1. CH₃NHCH₂CH₂N(CH₃)CH₃* → CH₃N(CH₃)CH₂CH₂NCH₃* + H* on the Al-terminated Ni₂Al₃(101̄1) surface: r2SCAN+rVV10//rev-vdW-DF2 (remark: the same calculation in rev-vdW-DF2 missed its lab check) activation barrier from the adsorbed reactant 0.78 eV, energy of the transition state relative to the gas-phase reactant -1.22 eV
2. the reaction C2* → 2 C* on Al/Cu-terminated η2-CuAl(001) (axes b < c < a): optB88-vdW//rev-vdW-DF2 (remark: the same calculation in rev-vdW-DF2 missed its lab check; the surface itself rearranges) activation barrier from the adsorbed reactant 2.56 eV
3. Ge(SiH₃)₃-SiH₃ cluster (model of SiGe) at the intermediate of its aqueous Ge-Si bond cleavage by water with help from NH₃, 3 further explicit waters, etchant at 1 mol/L, direct path with no adduct; at this point: with the bond broken and a new group on the center: ωB97M-V/SMD//B3LYP-D4 intrinsic atomic orbital charge on the central Ge 0.29 e, intrinsic atomic orbital charge on the leaving Si -0.26 e, Ge-O Wiberg bond order (new bond) 0.71
4. the reaction MoCp2Cl2(g) + 5/4 H2O(g) → Mo(s) + 7/4 CpH(g) + 5/4 CO(g) + 2 HCl(g): rev-vdW-DF2 (remark: this method missed its lab check, putting depositions too far uphill) electronic reaction energy 3.14 eV, reaction free energy with each gas at 1 bar (200 °C) 0.67 eV, reaction free energy with each gas at 1 bar (300 °C) 0.23 eV, reaction free energy with each gas at 1 bar (400 °C) -0.21 eV
5. α-cristobalite SiO2(101) with 4.9 single silanols per nm², surface O atom (bonded to Si, and to Sb of the adsorbate; 0.4 Å below the adsorbate-free surface's top heavy atom) beside the adsorbed product of the step O-SbCl2* + Sb(SiMe3)3 → O-SbCl(Sb(SiMe3)2)* + SiMe3Cl (earlier: SbCl3 binds at O-H and loses Cl as HCl), coverage 0.61 per nm²: r2SCAN on r2SCAN+rVV10 geometries (remark: the product may have lower forms) Bader charge of O (ground state) -1.48 e
6. HfB₂ (hafnium diboride) (P6/mmm), Oᵢ migration, at the highest-energy saddle point for 3D diffusion, O coordinated by 2 B: r2SCAN meta-GGA shortest O-B distance 1.42 Å, distance of O from the nearest ideal B site 1.10 Å, length of O's hop 1.14 Å
7. amorphous In-Ga mixed oxide with a molar In-to-Ga ratio of 1:5, O atom (neighbours Ga at 1.84 Å (which has 4 O), In at 2.13 Å (5 O), In at 2.18 Å (6 O); 2.51 Å from the defect) at an O vacancy (charge 0; the missing O was bonded to 1 In and 2 Ga; nearest metals Ga at 1.5 Å, Ga at 1.7 Å, In at 2.2 Å, Ga at 3.5 Å and Ga at 3.6 Å), broadened by 1 eV, energy scale aligned to the experimental peak of ZnO: r2SCAN with half a core hole (remark: not checked against measurements; a learned potential made the glass) peak cross-section of the O K-edge absorption (1st of 3 peaks) 1.15 Mb, peak cross-section of the O K-edge absorption (2nd of 3 peaks) 0.97 Mb, peak cross-section of the O K-edge absorption (3rd of 3 peaks) 0.87 Mb
8. NbSi2 (P6222), Sn on Nb's site: r2SCAN meta-GGA (remark: not checked against measurements) solution energy (against bulk Sn and bulk Nb) 5.50 eV